Simulation summary

Calculations on Ga4InPSb4 [#160] with DFT-LDA yield a density of states within about 0.4 eV of the Fermi energy of 0.078 states/eV per atom.
With HISS, we obtain for the (100) surface of Ti2PtNi2 [P4/mbm] (6.7 Å film) a density of states within about 0.2 eV of the Fermi energy of 0.315 states/eV per atom.
Calculations on L10 RhV (110) (15.3 Å film) with SevenNet-0 (machine-learned potential) yield a surface formation energy of 2.40 J/m2.
Calculations on a 2D sheet of TaSiTe [#129] (2 layers) with optB88-vdW yield a work function of 4.32 eV.
With optB88-vdW, we obtain for a 2D sheet of SnWS2Te2 [#8] (1 layer) a density of states within about 0.2 eV of the Fermi energy of 0.397 states/eV per atom.
Calculations on ordered Rb0.8K0.2F [#87] with HSE06 hybrid DFT yield an average volume per atom of 22.3 A^3/atom.
Calculations on the (100) surface of RbNaO [P4/nmm] (4.0 Å film) with r2SCAN meta-GGA yield an electron affinity of 0.93 eV.
Calculations on the neutral Ta vacancy in Ta3SrO6 [#160] (50-atom cell, from the pure elements) with DFT (PBEsol) yield a ΔE_f of -0.10 eV.
Calculations on In5Ga2Sn4 [C2/m] with r2SCAN meta-GGA yield a density of states within about 0.4 eV of the Fermi energy of 0.446 states/eV per atom.
Calculations on a neutral Co antisite on the Hf site (next to 4 Co and 4 Fe) in Co2FeHf3 [#164] (36-atom cell, from the pure elements) with DFT (PBEsol) yield a ΔE_f of 1.49 eV.
With HSE06 hybrid DFT, we obtain for Hg substituting for Ga (next to 2 P and 2 Sb) in In3Ga2P3Sb2 [Cm] (1 in 6) a calculated widest DOS gap near the Fermi level E_F of 0.229 eV and a calculated occupied-unoccupied gap of 0.000 eV.
Calculations on a Bi dopant on an Ir site (site 2 of 2) in IrTa [#51] (1 in 12) with DFT (PBEsol) yield a density of states within about 0.4 eV of the Fermi energy of 0.715 states/eV per atom.